Simulation summary

When the (110) surface of ZrSiO4 in I41/amd (7.0 Å film) is calculated with PBEsol, the conduction band minimum below the vacuum level is 3.61 eV.
When a two-dimensional crystal of ordered W0.5Mo0.5SeTe in Pm, #6 (2-layer slab) is calculated with LDA (remark: doubtful), the conduction band minimum below the vacuum level is 4.02 eV.